DFT results

According to r²SCAN, orthorhombic Li₂O₅Si₂ (Ccc2, no. 37) has an electron polaron coupling constant α of 1.91, a polaron binding energy for electrons of 191 meV, a polaron effective mass m*_p (electron) of 0.81 m0 and a mean longitudinal optical phonon energy of 97 meV.

At the r²SCAN level, tetragonal MoO₄Sr shows an electron polaron coupling constant α of 5.25, a polaron binding energy for electrons of 277 meV, a Fröhlich coupling constant α for holes of 5.79 and a mean longitudinal optical phonon energy of 48 meV.

At the r²SCAN level, Ca2Te2O7 (Cm) shows an electron polaron coupling constant α of 4.21, a polaron binding energy for electrons of 222 meV, a polaron effective mass m*_p (electron) of 3.8 m0, a Fröhlich coupling constant α for holes of 6.61 and a mean longitudinal optical phonon energy of 50 meV.

At the r²SCAN level, monoclinic CuLaSe₂ (P2₁/c, no. 14) shows an electron polaron coupling constant α of 0.923, a polaron binding energy for electrons of 21 meV, a polaron effective mass m*_p (electron) of 0.49 m0, a Fröhlich coupling constant α for holes of 0.992, a polaronic binding energy of a hole of 23 meV and a m* (hole polaron) of 0.52 m0.

According to r²SCAN+rVV10 and r²SCAN, hexagonal Rb₂Te₂ (P-62m, no. 189) has an electron polaron coupling constant α of 2.17, a polaron binding energy for electrons of 29 meV, a polaron effective mass m*_p (electron) of 0.58 m0, a Fröhlich coupling constant α for holes of 3.49, a polaronic binding energy of a hole of 46 meV and a m* (hole polaron) of 3.2 m0.

At the r²SCAN+rVV10 and r²SCAN level, tetragonal Al₅AuTe₈ (P-42m, no. 111) shows an electron polaron coupling constant α of 0.415, a polaron binding energy for electrons of 12 meV, a polaron effective mass m*_p (electron) of 0.39 m0, a Fröhlich coupling constant α for holes of 0.710, a polaronic binding energy of a hole of 19 meV and a m* (hole polaron) of 0.94 m0.

At the r²SCAN level, PtIn8O8 (Fm-3m) shows an electron polaron coupling constant α of 0.424, a polaron binding energy for electrons of 24 meV, a polaron effective mass m*_p (electron) of 0.14 m0, a Fröhlich coupling constant α for holes of 2.95, a polaronic binding energy of a hole of 175 meV and a m* (hole polaron) of 12 m0.

According to r²SCAN, monoclinic B₄Ba₅F₂O₁₀ (C2/c, no. 15) has an electron polaron coupling constant α of 4.40, a polaron binding energy for electrons of 191 meV, a polaron effective mass m*_p (electron) of 2.5 m0, a Fröhlich coupling constant α for holes of 12.5 and a mean longitudinal optical phonon energy of 40 meV.

At the r²SCAN+rVV10 and r²SCAN level, Ba2SiP2 (P21/c) shows an electron polaron coupling constant α of 0.806, a polaron binding energy for electrons of 21 meV, a polaron effective mass m*_p (electron) of 0.51 m0, a Fröhlich coupling constant α for holes of 0.971, a polaronic binding energy of a hole of 25 meV and a m* (hole polaron) of 0.78 m0.

At the r²SCAN level, tetragonal F₄Zr shows an electron polaron coupling constant α of 6.51 and a mean longitudinal optical phonon energy of 66 meV.

At the r²SCAN+rVV10 and r²SCAN level, monoclinic BiRbS₄Si (P2₁/c, no. 14) shows an electron polaron coupling constant α of 2.70, a polaron binding energy for electrons of 63 meV, a polaron effective mass m*_p (electron) of 1.1 m0, a Fröhlich coupling constant α for holes of 4.21, a polaronic binding energy of a hole of 103 meV and a m* (hole polaron) of 4.9 m0.

According to r²SCAN, monoclinic Mg₂O₇V₂ (C2/c, no. 15) has an electron polaron coupling constant α of 4.57, a polaron binding energy for electrons of 412 meV, a polaron effective mass m*_p (electron) of 17 m0, a Fröhlich coupling constant α for holes of 5.46 and a mean longitudinal optical phonon energy of 85 meV.

According to r²SCAN, BaSm2PtO5 (P4/mbm) has an electron polaron coupling constant α of 2.26, a polaron binding energy for electrons of 108 meV, a polaron effective mass m*_p (electron) of 1.1 m0, a Fröhlich coupling constant α for holes of 4.37, a polaronic binding energy of a hole of 217 meV and a mean longitudinal optical phonon energy of 47 meV.

At the r²SCAN level, monoclinic N₁₀Si₇Sr (Pc, no. 7) shows an electron polaron coupling constant α of 2.63, a polaron binding energy for electrons of 121 meV, a polaron effective mass m*_p (electron) of 0.79 m0, a Fröhlich coupling constant α for holes of 6.43 and a mean longitudinal optical phonon energy of 44 meV.

According to r²SCAN+rVV10 and r²SCAN, tetragonal AgCd₂GaSe₄ (I-42m, no. 121) has an electron polaron coupling constant α of 0.317, a polaron binding energy for electrons of 7.9 meV, a polaron effective mass m*_p (electron) of 0.10 m0, a Fröhlich coupling constant α for holes of 0.773, a polaronic binding energy of a hole of 19 meV and a mean longitudinal optical phonon energy of 25 meV.

At the r²SCAN level, CuAlS2 (P-4m2) shows an electron polaron coupling constant α of 0.371, a polaron binding energy for electrons of 19 meV, a polaron effective mass m*_p (electron) of 0.28 m0, a Fröhlich coupling constant α for holes of 0.739, a polaronic binding energy of a hole of 38 meV and a m* (hole polaron) of 1.2 m0.